Calculated properties

RPBE//rev-vdW-DF2 gives the reaction NHN* → N2* + H* on Ru(10-11) (remark: not checked against measurements) a ΔE of reaction with adsorbates at infinite separation of -0.30 eV.
optB88-vdW//rev-vdW-DF2 gives the reaction Co(Me-amd)* → Co(CH3NC(CH3)NCH2)* + H* on Co(0001) (Me-amd: N,N'-dimethylacetamidinate) (remark: this method puts whole depositions too far uphill) a ΔE of reaction with adsorbates at infinite separation of -0.21 eV.